Calculated properties

| Formula | Space group | System | Functional | Remark | Result |
|---|---|---|---|---|---|
| alpha-alumina | R-3c, rhombohedral | Ir at an interstitial site, q = -1 | DFT-r2SCAN | such values missed their lab check | initial-state O 1s binding-energy shift from the perfect crystal (one atom 1.0 Å from the defect's centre) -1.09 eV; initial-state O 1s binding-energy shift from the perfect crystal (one atom 2.6 Å from the defect's centre) -0.29 eV; initial-state O 1s binding-energy shift from the perfect crystal (one atom 2.7 Å from the defect's centre, the lower in value of 2 sorts there) -0.58 eV; initial-state O 1s binding-energy shift from the perfect crystal (one atom 2.7 Å from the defect's centre, the higher in value of 2 sorts there) -0.24 eV; initial-state O 1s binding-energy shift from the perfect crystal (mean over 2 atoms 2.9 Å from the defect's centre, the lower in value of 2 sorts there) -0.83 eV; initial-state O 1s binding-energy shift from the perfect crystal (one atom 2.9 Å from the defect's centre, the higher in value of 2 sorts there) -0.24 eV |
| Si(100)-(2×1), with one H on each dimer atom | - | reaction Si-H* + MoO2Cl2 → Si-Cl* + MoHO2Cl (ligand's swap with surface hydrogen), 1.18 nm² cell | HSE06-D3(BJ)//r2SCAN+rVV10 | not checked against measurements | adsorption energy before reaction (negative if bound) -0.64 eV; reaction energy (from the separated reactants to the separated products) 0.41 eV; reaction energy (from the separated reactants to the adsorbed products, before desorption) -0.26 eV; desorption energy of the gaseous product 0.66 eV |
| gas-phase reaction BiMe2 → BiMe + Me | - | - | a collision-limit estimate on r2SCAN-D4//PBE0-D3(BJ) | not checked against measurements | log10 of an upper bound on the high-pressure rate constant in s⁻¹ (200 °C) 0.5; log10 of an upper bound on the high-pressure rate constant in s⁻¹ (300 °C) 3.4; log10 of an upper bound on the high-pressure rate constant in s⁻¹ (400 °C) 5.4 |
| ordered In0.125Al0.875N | Cm, monoclinic | Al-site B, ordered alloy, 4b site with 4 N nearest neighbors at an average distance of 1.89 Å, Δμ_B = -2.55 eV and Δμ_Al = -3.06 eV relative to the elemental phases | r2SCAN with HSE06 band edges | not checked against measurements | formation energy with Fermi level at valence band top (charge +3) 1.42 eV; formation energy with Fermi level at valence band top (charge +2) 1.82 eV; formation energy with Fermi level at valence band top (charge +1) 1.09 eV; formation energy with Fermi level at valence band top (charge 0) 2.07 eV; formation energy with Fermi level in mid gap 2.07 eV |
| the gas-phase dissociative electron attachment e⁻ + EtPO3H2 → CH2P(O)(OH)2 + CH3⁻ | - | parent molecule: ethylphosphonic acid | ωB97M-V//ωB97X-D3(BJ) | not checked against measurements | thermochemical threshold energy at 0 K 3.83 eV |
| Mg on Al's site in a stack of amorphous Al2O3 between Mo(110) electrodes | - | 2.9 Å from the electrode's outer plane at interface 1, at a site bonded to 4 O, 8.9×10¹³ per cm² | DFT-HSE06 | one site in one model; includes another atom's leaving its site | number of Bader electrons that the electrode gains from the defect -0.52; Bader charge of the Mg atom 1.76 e |
| Nb | Im-3m | free-standing 1.09 nm diameter [110] nanowire, 24 atoms per repeat | RPBE on rescaled r2SCAN geometries | functionals differ widely on its moments | density of states at the Fermi level 1.02 states/(eV atom) |
| initially bare Mo(110), after adsorbing 3.6 F per nm² | - | removal of one surface atom as Mo(g), 0.84 nm² cell | rev-vdW-DF2//r2SCAN+rVV10 | not checked against measurements; an upper bound | removal energy (at the easiest site found, with any ligands taken from the surface) 7.76 eV |